Simulation summary

Calculations on Ru(CO)$_5$(ads) → Ru(CO)$_4$(ads) + CO(ads) on H-covered Ru(0001), initial H coverage 7.5 atoms nm⁻² (surface cell area 1.59 nm²) with harmonic transition-state theory on r2SCAN+rVV10//rev-vdW-DF2 (remark: the same calculation in rev-vdW-DF2 missed its lab check on clean surfaces' barriers; a ligand is bound by another atom than usual; it may split as it lands; may be too fast, as any rise to the separated fragments isn't counted) yield a log10 of the forward rate coefficient in s⁻¹ at 200 °C of 10.1, a log10 of the forward rate coefficient in s⁻¹ at 300 °C of 10.6 and a log10 of the forward rate coefficient in s⁻¹ at 400 °C of 10.9. With harmonic transition-state theory on optB88-vdW//rev-vdW-DF2, we obtain for CH$_3$CHCH$_2$* → CH$_2$CHCH$_2$* + H* on Ir(100) (remark: the same calculation in rev-vdW-DF2 missed its lab check on barriers) a log10 of the forward rate coefficient in s⁻¹ at 200 °C of 9.2, a log10 of the forward rate coefficient in s⁻¹ at 300 °C of 9.7, a log10 of the forward rate coefficient in s⁻¹ at 400 °C of 10.1, a log10 of the reverse rate constant in s⁻¹ at 300 °C, per site at unit coverages of 5.1 and a log10 of the reaction probability per gas-surface collision at 300 °C of 0.0. Calculations on CH$_3$OH(ads) → CH$_3$(ads) + OH(ads) on Rh(111) at an acac precoverage of 1.3 nm⁻² (1.57 nm² cell, acac: acetylacetonate) with harmonic transition-state theory on rev-vdW-DF2 (remark: this method missed its lab check on clean surfaces' barriers) yield a log10 of the forward rate coefficient in s⁻¹ at 200 °C of -6.5, a log10 of the forward rate coefficient in s⁻¹ at 300 °C of -3.0, a log10 of the forward rate coefficient in s⁻¹ at 400 °C of -0.6, a log10 of the reverse rate constant in s⁻¹ at 300 °C, per site at unit coverages of -5.0 and a log10 of the probability of reaction per impinging gas molecule at 300 °C, provided the layer does not block it of -13.0. Calculations on SiH$_3$CH$_2$CHCH$_2$* → SiH$_2$CH$_2$CHCH$_2$* + H* on Co/Si-terminated CoSi$_2$(110) with harmonic transition-state theory on rev-vdW-DF2 (remark: this method missed its lab check on barriers; it probably has a faster way to split; the saddle is mainly another motion than the bond's breaking) yield a log10 of the forward rate coefficient in s⁻¹ at 200 °C of 7.1, a log10 of the forward rate coefficient in s⁻¹ at 300 °C of 8.1, a log10 of the forward rate coefficient in s⁻¹ at 400 °C of 8.7, a log10 of the reverse rate constant in s⁻¹ at 300 °C, per site at unit coverages of 1.5 and a log10 of the reaction probability per gas-surface collision at 300 °C of 0.0. With harmonic transition-state theory on RPBE//rev-vdW-DF2, we obtain for the reaction Si$_3$H$_8$* → SiH$_3$SiHSiH$_3$* + H* on Si-terminated PtSi(011) (axes b < a < c) precovered with 6.3 Cl per nm² (surface cell area 1.58 nm²) (remark: the surface itself rearranges; the reactant is unbound in this method, so this means little) a log10 of the forward rate coefficient in s⁻¹ at 200 °C of -8.0, a log10 of the forward rate coefficient in s⁻¹ at 300 °C of -4.8 and a log10 of the forward rate coefficient in s⁻¹ at 400 °C of -2.5. Calculations on Ru(CH₃CH(CH₂)CH₃)Cl₃(ad) → RuCl₃(ad) + CH₃CH(CH₂)CH₃(ad) on RuAl(110) (Al/Ru termination) with harmonic transition-state theory on rev-vdW-DF2 (remark: this method missed its lab check on barriers) yield a log10 of the forward rate coefficient in s⁻¹ at 200 °C of 5.5, a log10 of the forward rate coefficient in s⁻¹ at 300 °C of 6.9, a log10 of the forward rate coefficient in s⁻¹ at 400 °C of 8.0 and a log10 of the reverse rate constant in s⁻¹ at 300 °C, per site at unit coverages of 9.2. With harmonic transition-state theory on optB88-vdW//rev-vdW-DF2, we obtain for adsorbed CH$_3$C(CH$_2$)CH$_2$ → adsorbed CH$_3$C(CH)CH$_2$ + adsorbed H on θ-CuAl$_2$(101) with Al/Cu termination (remark: the same calculation in rev-vdW-DF2 missed its lab check on barriers; the surface itself rearranges) a log10 of the forward rate coefficient in s⁻¹ at 200 °C of 1.1, a log10 of the forward rate coefficient in s⁻¹ at 300 °C of 3.2 and a log10 of the forward rate coefficient in s⁻¹ at 400 °C of 4.6. With harmonic transition-state theory on optB88-vdW//rev-vdW-DF2, we obtain for the reaction Zr(CH3O)(MeCp)2(CH3)* + H* → Zr(MeCp)2(CH3)* + CH3OH* on Al-terminated D023-ZrAl3(110) (remark: the same calculation in rev-vdW-DF2 missed its lab check on barriers; the saddle is only one stage's, and another may be higher; the barrier may be too low, as DFT didn't follow the whole path; DFT didn't follow the whole path) a log10 k$_{fwd}$ (s⁻¹ per site, unit coverages) at 200 °C of -13.1, a log10 k$_{fwd}$ (s⁻¹ per site, unit coverages) at 300 °C of -8.4, a log10 k$_{fwd}$ (s⁻¹ per site, unit coverages) at 400 °C of -5.1 and a log10 of the reverse rate constant in s⁻¹ at 300 °C, per site at unit coverages of -0.5. With harmonic transition-state theory on rev-vdW-DF2, we obtain for the reaction NH3* + Cl* → NH2* + HCl* on Si/Ti-terminated C54-TiSi2(131) (axes a < b < c) (remark: this method missed its lab check on barriers; freeing the products takes more than this barrier; a reactant or product has no intact minimum) a log10 k$_{fwd}$ (s⁻¹ per site, unit coverages) at 200 °C of -10.0, a log10 k$_{fwd}$ (s⁻¹ per site, unit coverages) at 300 °C of -6.2 and a log10 k$_{fwd}$ (s⁻¹ per site, unit coverages) at 400 °C of -3.5. Calculations on the reaction Mo(PhEt)* → Mo* + PhEt* on Mo(110) (PhEt: ethylbenzene) with harmonic transition-state theory on rev-vdW-DF2 (remark: this method missed its lab check on barriers; an adsorbate's ring lies on the surface, and has nearly left its metal) yield a log10 of the forward rate coefficient in s⁻¹ at 200 °C of 8.1, a log10 of the forward rate coefficient in s⁻¹ at 300 °C of 8.9 and a log10 of the forward rate coefficient in s⁻¹ at 400 °C of 9.5. With harmonic transition-state theory on r2SCAN+rVV10//rev-vdW-DF2, we obtain for cleavage of chlorine from surface-bound AlH$_2$Cl, with AlH$_2$ and Cl both staying adsorbed, on Ni$_2$Al$_3$(10-11) terminated by aluminum (remark: the same calculation in rev-vdW-DF2 missed its lab check on barriers) a log10 of the forward rate coefficient in s⁻¹ at 200 °C of 11.2, a log10 of the forward rate coefficient in s⁻¹ at 300 °C of 11.4, a log10 of the forward rate coefficient in s⁻¹ at 400 °C of 11.6, a log10 of the reverse rate constant in s⁻¹ at 300 °C, per site at unit coverages of 9.9 and a log10 of the reaction probability per gas-surface collision at 300 °C of 0.0. Calculations on SiH$_2$I$_2$* → SiHI$_2$* + H* on Ni/Si-terminated NiSi(111) with 0.6 iPr-dad per nm² (1.54 nm² cell, iPr-dad: 1,4-diisopropyl-1,4-diazabutadiene) with harmonic transition-state theory on RPBE//rev-vdW-DF2 (remark: an adsorbed state may be short-lived; a lower path, on which other bonds change too, may exist; further bonds break past the saddle) yield a log10 of the forward rate coefficient in s⁻¹ at 200 °C of 0.5, a log10 of the forward rate coefficient in s⁻¹ at 300 °C of 2.7 and a log10 of the forward rate coefficient in s⁻¹ at 400 °C of 4.2. Calculations on cleavage of hydrogen from surface-bound CH$_2$CCHCCH, with CH$_2$CCHCC and H both staying adsorbed, on NiAl(100) terminated by aluminum with harmonic transition-state theory on rev-vdW-DF2 (remark: this method missed its lab check on barriers) yield a log10 of the forward rate coefficient in s⁻¹ at 200 °C of 0.6, a log10 of the forward rate coefficient in s⁻¹ at 300 °C of 2.9, a log10 of the forward rate coefficient in s⁻¹ at 400 °C of 4.5, a log10 of the reverse rate constant in s⁻¹ at 300 °C, per site at unit coverages of 5.5 and a log10 of the reaction probability per gas-surface collision at 300 °C of 0.0. With harmonic transition-state theory on optB88-vdW//rev-vdW-DF2, we obtain for the reaction SiClN(C(CH3)(NCH3))(CH3)* → SiN(C(CH3)(NCH3))(CH3)* + Cl* on Sc/Si-terminated ScSi(010) (axes c < a < b) (remark: the same calculation in rev-vdW-DF2 missed its lab check on barriers; no saddle was found on the path) a log10 of the forward rate coefficient in s⁻¹ at 200 °C of 12.9, a log10 of the forward rate coefficient in s⁻¹ at 300 °C of 13.0, a log10 of the forward rate coefficient in s⁻¹ at 400 °C of 13.1 and a log10 of the reverse rate constant in s⁻¹ at 300 °C, per site at unit coverages of 3.0. With harmonic transition-state theory on optB88-vdW//rev-vdW-DF2, we obtain for the reaction Al(acac)* → Al* + acac* on Al/Cu-terminated η2-CuAl(001) (axes b < c < a) (acac: acetylacetonate) (remark: the same calculation in rev-vdW-DF2 missed its lab check on barriers; DFT didn't follow the whole path) a log10 of the forward rate coefficient in s⁻¹ at 200 °C of 1.0, a log10 of the forward rate coefficient in s⁻¹ at 300 °C of 3.4, a log10 of the forward rate coefficient in s⁻¹ at 400 °C of 5.1 and a log10 of the reverse rate constant in s⁻¹ at 300 °C, per site at unit coverages of 5.9. Calculations on the reaction Hf(NH3)F4* → Hf(NH3)F3* + F* on Hf/N-terminated HfN(100) with harmonic transition-state theory on RPBE//rev-vdW-DF2 yield a log10 of the forward rate coefficient in s⁻¹ at 200 °C of -1.8, a log10 of the forward rate coefficient in s⁻¹ at 300 °C of 0.5, a log10 of the forward rate coefficient in s⁻¹ at 400 °C of 2.1 and a log10 of the reverse rate constant in s⁻¹ at 300 °C, per site at unit coverages of 4.6. With harmonic transition-state theory on rev-vdW-DF2, we obtain for the reaction SiCl3I* → SiCl3* + I* on Mo/Si-terminated tetragonal MoSi2(110) (remark: this method missed its lab check on barriers) a log10 of the forward rate coefficient in s⁻¹ at 200 °C of 10.8, a log10 of the forward rate coefficient in s⁻¹ at 300 °C of 11.0, a log10 of the forward rate coefficient in s⁻¹ at 400 °C of 11.2, a log10 of the reverse rate constant in s⁻¹ at 300 °C, per site at unit coverages of 7.0 and a log10 of the reaction probability per gas-surface collision at 300 °C of 0.0.